Calculations on an O atom (bonded to 1 In, 1 Ga and 1 Zn; 3.96 Å from the defect) at interstitial H (charge +1; as a hydroxyl; nearest metals Ga at 2.4 Å, Zn at 2.5 Å, In at 2.6 Å, In at 2.8 Å and Zn at 3.4 Å) in a-InGaZnO (In:Ga:Zn = 1:4:1) with r²SCAN (remark: not checked against measurements; a learned potential made the glass; without the cell's charged background, about 0.2 eV higher per unit of positive charge; with the core hole its sign may differ) yield an initial-state O 1s binding-energy shift (relative to its element's mean in the defect-free film) of 0.08 eV and an initial-state O 1s binding-energy shift (relative to the same atom without the defect) of 0.35 eV.
With r²SCAN, we obtain for Tc replacing Mg (Tc_{Mg}) in periclase (MgO) (net magnetization 2 μB (q = +1), 1 μB (q = 0)) (remark: the carrier changes its orbital on the way; from an extrapolated curve; such barriers missed their lab check, and real ones can be far lower) a classical capture barrier from the configuration-coordinate curves (electron capture at charge +1) of 0.26 eV and a classical capture barrier from the configuration-coordinate curves (hole capture at charge 0) of 1.10 eV.
Calculations on the gas-phase ligand exchange GaH2(CH3) + AlH3 → GaH3 + AlH2(CH3) with ωB97M-V//ωB97X-D3(BJ) (remark: not checked against measurements; the saddle lies below the separated products) yield an activation enthalpy at 298 K (from separated reactants, singlet path) of -42.1 kJ/mol.
With ωB97M-V/C-PCM//B3LYP-D4, we obtain for hydrolysis of the Ta–O bond in the Ta2O5 cluster model TaO(OH)2-OTaO(OH)2 by H2O in aqueous solution (hydrolysis in pure H₂O, 4 explicit waters in addition to the reactants) (remark: this method missed its lab check; includes the metal's uptake of water; the metal may hold too few waters; forms with a further bridge, which can be much lower, were left out) a Gibbs energy of the reactant complex relative to the separated reactants (25 °C) of -158.9 kJ/mol, a Gibbs energy of the transition state relative to the separated reactants (Ta-O breaks, 25 °C) of -74.9 kJ/mol and a Gibbs energy of the product complex relative to the separated reactants (25 °C) of -107.1 kJ/mol.
With PBEsol on rescaled r²SCAN geometries, we obtain for a free-standing 0.67 nm thick (100) film of NbP (space group I41md) (4 atomic layers, with 2.6 Cl atoms/nm² adsorbed in an ordered layer on the top face, 300 K, current along [010]) (remark: not checked against measurements) a ballistic conductance per width (Fermi level shifted by -0.2 eV) of 3.72 G₀/nm, a ballistic conductance per width (Fermi level shifted by -0.1 eV) of 3.40 G₀/nm, a ballistic conductance per width (Fermi level shifted by +0.1 eV) of 3.74 G₀/nm and a ballistic conductance per width (Fermi level shifted by +0.2 eV) of 2.76 G₀/nm.
With r²SCAN+rVV10, we obtain for the reaction Ti(NMe2)3* → Ti(NMe2)2* + NMe2* (further dissociation; following Ti(NMe2)4 → Ti(NMe2)3* + NMe2*; the grafted Ti is bonded to three Al of the surface) on clean aluminum (111) surface (1.10 nm² surface cell) (remark: a structure isn't fully relaxed) a Ti-N distance at the transition state (a bond that the reaction breaks) of 3.29 Å and a lower bound on the transition state's imaginary frequency of 44 cm-1.
Calculations on an O atom (bonded to 1 Ga and 2 Zn; 2.95 Å from the defect) at an O vacancy holding one H (charge +1; as H on metal; the missing O was bonded to 1 Ga and 2 Zn; nearest metals Zn at 1.7 Å, Zn at 1.8 Å, Ga at 2.9 Å, Zn at 3.0 Å and Zn at 3.5 Å) in amorphous gallium zinc oxide with an atomic Ga:Zn ratio of 1:5 with HSE06 on r²SCAN geometries (remark: such values missed their lab check; a learned potential made the glass) yield a quadrupole coupling C_Q of ¹⁷O of 4.69 MHz.
Calculations on one impact of a neutral 15 eV Ar atom on unterminated amorphous InGaZnO4 (incidence: normal, impact parameters: 0.86 Å (O, 2.0 Å deep) and 1.02 Å (Zn, 2.0 Å deep), slab temperature: 0 K, depth origin: topmost host atom, positive downward) with r²SCAN molecular dynamics (remark: the total energy wasn't well conserved; one trajectory, not a mean; a learned potential made the glass) yield a kinetic energy of the slab (at 1.3 fs) of 0.00 eV, a kinetic energy of the slab (at 8.9 fs) of 0.00 eV, a kinetic energy of the slab (at 16.6 fs) of 0.00 eV, a kinetic energy of the slab (at 24.4 fs) of 0.18 eV, a kinetic energy of the slab (at 34.2 fs) of 3.33 eV and a kinetic energy of the slab (at 38.6 fs) of 5.17 eV.
Calculations on an In atom (bonded to 5 O; to 6 O without the defect; 2.10 Å from the defect) at an O vacancy with one H 3.1 Å away (charge -1; as H on metal; the missing O was bonded to 3 In; the metals nearest to the vacant site are In at 1.5 Å, In at 2.1 Å, In at 2.4 Å, Zn at 2.4 Å and In at 3.6 Å) in amorphous In-Zn oxide (In:Zn = 2:1) with r²SCAN (remark: such values missed their lab check, which had only other elements; a learned potential made the glass; it may ionize in a larger cell; metals trap two of the electrons, and in HSE06 such forms are almost never as stable as charge +1; includes a lasting rearrangement of the glass) yield a quadrupole coupling C_Q of ¹¹⁵In of -275 MHz and a field-gradient asymmetry η of 0.80.
With optB88-vdW//rev-vdW-DF2, we obtain for η2-CuAl(001) (Al/Cu-terminated, axes b < c < a) with an adlayer of H atoms (surface cell area 1.23 nm²) (remark: not checked against measurements) a mean formation energy per adsorbate (0.8 per nm², against H2(g)) of -0.26 eV, a mean formation energy per adsorbate (4.1 per nm², against H2(g)) of -0.09 eV, a mean formation energy per adsorbate (6.5 per nm², against H2(g)) of -0.05 eV and a mean formation energy per adsorbate (8.1 per nm², against H2(g)) of -0.03 eV.
With r²SCAN molecular dynamics, we obtain for one impact of a neutral 75 eV Ar atom on clean Si(100) (p(2×2), buckled dimers) (incident along the surface normal, impact point 0.1 Å from the centre of the widest gap among the topmost atoms, path 2.00 Å from Si at 1.4 Å below the top and 0.10 Å from Si at 2.7 Å below the top, substrate at 0 K, snapshot at maximum force on the projectile) (remark: the slab is thin for this impact; one trajectory, not a mean) a depth of the projectile (below the host's highest atom, negative above it) of 1.67 Å.
With r²SCAN ΔSCF on r²SCAN+rVV10 geometries, we obtain for a surface Zr atom (bonded to 7 O, and to O of the adsorbate; 1.2 Å below the adsorbate-free surface's top heavy atom) beside intact adsorbed RuCpEt(CO)2 on hydroxylated m-ZrO2(-111) slab with 4.5 bridge-bonded OH per nm² of surface (areal coverage of 0.75 per square nanometer) (remark: its lab check passed, but had no case like this; less sure for a transition metal in a compound) a core-level Zr 3d5/2 binding-energy shift (relative to the substrate's own line) of 0.50 eV, an initial-state part of the Zr 3d5/2 shift (relative to the substrate's own line) of 0.50 eV and a final-state (screening) part of the Zr 3d5/2 shift (relative to the substrate's own line) of 0.00 eV.
Calculations on the recoil ejection of Mo from the surface of (110)-oriented molybdenum with 1.2 × 10¹⁴ sulfur atoms/cm² added to its bare surface (Mo pushed directly away from the surface along its normal, 10 Mo-Mo and 1 Mo-S bonds holding it, 1.66 Å beneath the uppermost atom, 0.84 nm² cell at 0 K) with r²SCAN molecular dynamics (remark: not checked against measurements) yield an outward kinetic energy left to the Mo once it has escaped (estimated after a recoil of 7.748 eV) of 0.05 eV, an outward kinetic energy left to the Mo once it has escaped (estimated after a recoil of 8.174 eV) of 0.46 eV and an outward kinetic energy left to the Mo once it has escaped (estimated after a recoil of 10.55 eV) of 2.83 eV.
With r²SCAN ΔSCF, we obtain for a pair made of Be replacing Al and the As vacancy (Be_{Al}–V_{As}) in zinc-blende AlAs (charge +2, atom: Be with 3 As at 2.21 Å, part of the defect) (remark: such values missed their lab check, which had only other elements; one k-point can split like atoms by about 0.3 eV; functionals differ on Be's initial-state shifts; less sure, as charge may have moved towards the hole) a final-state (screening) part of the Be 1s shift (relative to Be on Al's site at charge -1) of 0.23 eV.
With optB88-vdW//rev-vdW-DF2, we obtain for Al(CH3)2Cl adsorbed on Al-terminated RuAl(100) carrying 2.5 preadsorbed C2H5C5H4 per nm² (surface cell area 1.61 nm²) (remark: the same calculation in rev-vdW-DF2 missed its lab check on clean surfaces; the search may have missed a lower arrangement of the layer; the clean surface's cell may differ in width) a change in adsorption energy from the clean surface (positive if weaker) of 0.89 eV.
With transition-state theory on PBEsol, we obtain for a stepped V(110) surface with a single Mg adatom at a close-packed step (remark: the same calculation in r2SCAN+rVV10 missed its lab check on barriers; the search for paths was incomplete; a saddle lies slightly off the traced path; only a scale, as the barrier is under 3 kT) a rate per path of hopping on the terrace (25 °C) of 2.9e+11 s⁻¹, a rate per path of hopping on the terrace (100 °C) of 4.1e+11 s⁻¹, a rate per path of hopping on the terrace (250 °C) of 6.1e+11 s⁻¹ and a rate per path of hopping on the terrace (400 °C) of 7.5e+11 s⁻¹.
Calculations on a Si dangling bond (backed by three Si) near the interface of HfO2 on Si(001) (0.6 Å into the Si from interface 1, the upper (001) face of Si against HfO2, total charge 0, reaction: Si• + NH3 → Si-NH2 + H) with r²SCAN + harmonic transition-state theory (remark: one path at one site in one model; the bonds that change differ from those named; the released atom ends up bonded, not free; the products have a lower arrangement; only H's modes are counted; no tunnelling; not checked against measurements) yield a kinetic isotope effect on the reverse rate, hydrogen over deuterium (at 125 °C) of 2.9 and a kinetic isotope effect on the reverse rate, hydrogen over deuterium (at 400 °C) of 1.9.
Calculations on the reaction Sn* + F* + SiI4(g) → SnI* + SiFI3(g) at a top Sn atom (originally bonded to 5 O and 1 F) on fluorinated rutile SnO2(110), with 9.3 F per nm² (1.29 nm² cell) with HSE06-D3(BJ)//r²SCAN+rVV10 (remark: not checked against measurements; sensitive to the slab's thickness) yield a reaction energy of the ligand's uptake of -1.09 eV.
Calculations on PtSSe (S/Pt/Se, bottom to top) atop monolayer PtS2, AbC CaB stacking (registry given bottom first, anions in caps, strained to a shared lattice constant a) with rev-vdW-DF2 (remark: not checked against measurements) yield an electrostatic potential step (vacuum above minus below) of 698.7 mV.
With rev-vdW-DF2, we obtain for the reaction SiH2I2* → SiHI2* + H* on Ni/Si-terminated NiSi(111) precovered with 6.9 Cl per nm² (1.16 nm² cell) a Si-H distance in the transition state (breaking bond) of 2.33 Å, a magnitude of the transition state's imaginary frequency (rigid slab) of 200 cm-1, a net Bader charge on the adsorbate in the transition state of -0.18 e and a zero-point correction to the forward barrier of -0.07 eV.
Calculations on an O atom (bonded to 1 In and 2 Ga; 3.84 Å from the defect) at interstitial H (charge -1; as a hydroxyl; nearest metals Ga at 2.4 Å, Ga at 2.7 Å, In at 2.7 Å, Ga at 2.8 Å and In at 3.2 Å) in amorphous indium gallium oxide with an atomic In:Ga ratio of 1:5 with LAK on r²SCAN geometries (remark: such values missed their lab check; a learned potential made the glass; it may ionize in a larger cell; metals trap two of the electrons, and in HSE06 such forms are almost never as stable as charge +1) yield a quadrupole coupling C_Q of ¹⁷O of 4.25 MHz.
With HISS, we obtain for vanadium replacing B in zinc-blende BN (net magnetization 0 μB (q = +2), 1 μB (q = +1)) (remark: such values missed their lab check) a vertical emission energy if radiative (electron capture at charge +2) of 5.76 eV and a vertical photoionization energy (hole release from charge +2) of 0.89 eV.
With rev-vdW-DF2, we obtain for the cyclo[C(O)CCHCHCHCCHCH] surface species on rhodium (100) a net Bader charge on the adsorbate of -0.86 e, a work function change on adsorption (one adsorbate per 1.16 nm²) of -0.82 eV and a highest harmonic wavenumber of the adsorbate of 3080 cm-1.
With r²SCAN ΔSCF, we obtain for a pair made of Ge replacing Al and Mg replacing Al (Ge_{Al}–Mg_{Al}) in wurtzite AlN (space group P63mc) (charge 0, atom: Mg with 4 N at 2.01 to 2.05 Å, part of the defect) (remark: such values missed their lab check, which had only other elements; the frozen core may make Mg's shifts 10 to 20% too large) a core-level Mg 2p binding-energy shift (relative to Mg on Al's site at charge -1) of 0.57 eV, an initial-state part of the Mg 2p shift (relative to Mg on Al's site at charge -1) of 0.56 eV and a final-state (screening) part of the Mg 2p shift (relative to Mg on Al's site at charge -1) of 0.01 eV.
Calculations on Sn replacing Sb (Sn_{Sb}) in tetragonal ordered AlSb0.5As0.5 (space group P-4m2) (atomically ordered alloy) with r²SCAN+rVV10 with HSE06 band edges (remark: such peaks were too low in GaN; this method missed its lab check on levels) yield an emission peak if radiative (electron capture at charge 0) of 0.46 eV.
With GGA-PBEsol, we obtain for the band of the bend of NH bonded to two Si (one mode per cell) at the reacting site after the step N-H* + N-HfCl3* → (N)2HfCl2* + HCl (earlier: HfCl4 binds at N-H and loses Cl as HCl) on β-Si3N4(0001) (NH2: 6.0 nm⁻², NH: 6.0 nm⁻²) (cell area 1.5 nm²) (remark: such values missed their lab check in r2SCAN+rVV10; another conformer than in r2SCAN+rVV10; the product may have lower forms) a harmonic wavenumber of 1151 cm-1.
With DD-PBE0 on HSE06 geometries, we obtain for a pair made of In replacing Hf and an interstitial Cu atom (In_{Hf}–Cu_{i}) in monoclinic HfO2 (space group P21/c) (charge -1, spin 1/2, about C1 symmetry, nucleus: Hf with 7 O at 2.08 to 2.30 Å and 1 Cu at 2.58 Å, 2.58 Å from the atom with the most spin) (remark: hardly checked against measurements for such a metal; this charge is never the stable one; the orbital term is left out, and may be large; the isotropic part lacks core polarization) an isotropic ¹⁷⁷Hf hyperfine coupling a of 32.6 MHz and an axial ¹⁷⁷Hf hyperfine coupling b (A∥ = a + 2b) of 8.78 MHz.
Calculations on an In atom (with a share of the trapped electrons; neighbours O at 2.03, 2.17 and 2.18 Å; nearest metal Zn at 2.51 Å; 3.35 Å from the defect) at interstitial H (charge -1; as a hydroxyl; nearest metals Zn at 2.5 Å, Zn at 2.6 Å, Zn at 2.7 Å, Zn at 2.7 Å and In at 2.9 Å) in amorphous indium zinc oxide with an atomic In:Zn ratio of 1:3 with r²SCAN (remark: such values missed their lab check, which had only other elements; a learned potential made the glass; it may ionize in a larger cell; metals trap two of the electrons, and in HSE06 such forms are almost never as stable as charge +1; includes a lasting rearrangement of the glass) yield a quadrupole coupling C_Q of ¹¹⁵In of -377 MHz and a field-gradient asymmetry η of 0.59.
With LC-ωPBE-D3(BJ)/SMD//B3LYP-D4, we obtain for Si-O bond cleavage in Si(OH)2F-OH by H2F3⁻ in aqueous solution (associative attack at 1 molar etchant, with 3 more water molecules included explicitly) (remark: this method missed its lab check) a Gibbs energy barrier at 25 °C (largest rise from the reactants or any minimum reached first) of 39.1 kJ/mol and a log10 of the Eyring rate per bond in s⁻¹ (25 °C, 1 mol/L of etchant) of 5.9.
With HSE, we obtain for an O vacancy with added S near the interface of amorphous SiO2 on amorphous InGaZnO4 (0.8 Å into the amorphous InGaZnO4 from interface 1) (remark: one site in one model; a lower structure may be missing; the passivant doesn't stay bonded at the defect; includes a wider rearrangement of the stack; an unsure charge correction; its depth differs with its charge; not checked against measurements) a passivation reaction energy (negative if exothermic) exchanging atoms with orthorhombic S8 (Fermi level at mid-gap of amorphous InGaZnO4) of -3.66 eV and a passivation reaction energy (negative if exothermic) from H2S, releasing H2 (Fermi level at mid-gap of amorphous InGaZnO4) of -3.23 eV.
Calculations on ZrO2 with the monoclinic P21/c structure and dual cation substitution by Mg (6.25%) and Ta (12.5%) (relaxed lattice parameters and positions (zero stress), one Zr26Ta4Mg2O64 SQS, no configurational averaging) with LDA (remark: not checked against measurements) yield a shortest edge of the pseudocubic cell of 5.054 Å, a middle edge of the pseudocubic cell of 5.150 Å and a longest edge of the pseudocubic cell of 5.217 Å.
With B3LYP-D4/C-PCM, we obtain for the first transition state in the aqueous cleavage of the Si-C bond of SiF3-CH2NH2 (a cluster model of a low-k film, as made or after a plasma) by OH⁻ (3 further explicit waters, etchant at 1 mol/L, associative path; at this point: Si-O forms and H transfer) a Si-C distance (bond to the leaving group) of 1.845 Å, a magnitude of the imaginary frequency of 64 cm-1, a Si-O distance (forming bond) of 3.000 Å and an angle between the forming bond and the bond to the leaving group of 85 degrees.